When the (213) surface of tetragonal lithium copper vanadium sulfide Li₂CuVS₄ (space group #121) is calculated with r2SCAN meta-GGA, the surface energy γ is 0.3 J/m².
We ran r2SCAN meta-GGA on the (001) surface of orthorhombic B₄O₃N₂ (space group #63) and found that its surface energy γ is 0.1 J/m².
When the (210) surface of CoNi2B (space group Pnma) is calculated with r2SCAN meta-GGA, the surface energy γ is 2.6 J/m².
We ran r2SCAN meta-GGA on the (0001) surface of Ta2CS (space group P-3m1) and found that its surface energy γ is 0.0 J/m².
When the (101) surface of orthorhombic platinum gallium germanide Pt₃GaGe₅ (space group #44) is calculated with r2SCAN meta-GGA, the surface energy γ is 0.7 J/m².
We ran r2SCAN meta-GGA on the (510) surface of orthorhombic Lu₂Zn₄HfO₄S₅ (space group #21) and found that its surface energy γ is 0.8 J/m².
We ran r2SCAN meta-GGA on the (001) surface of tetragonal intermetallic TiW₂Au (space group #131) and found that its surface energy γ is 2.5 J/m².
When the (101̄) surface of monoclinic Cs₁₅LiPd₈I₁₆Cl₃₂ (space group #8) is calculated with r2SCAN meta-GGA, the surface energy γ is 0.1 J/m².
We ran r2SCAN meta-GGA on the (102̄) surface of triclinic calcium zirconium oxide Ca₂Zr₃O₈ (space group #2) and found that its surface energy γ is 1.1 J/m².
We ran r2SCAN meta-GGA on the (112̄6) surface of rhombohedral intermetallic TiTa₆Fe₆ (space group #166) and found that its surface energy γ is 2.8 J/m².
We ran r2SCAN meta-GGA on the (10-2) surface of CdAl12Sn5O24 (space group P1) and found that its surface energy γ is 1.0 J/m².
When the (211) surface of hexagonal intermetallic CaYAl (space group #194) is calculated with r2SCAN meta-GGA, the surface energy γ is 0.9 J/m².